Simulation summary

Bi5As3Te6 (Pm) was studied in PBEsol, where its energy of mixing from Bi4Te3 and As4Te3 in the R-3m structure equals 41.30 meV/atom.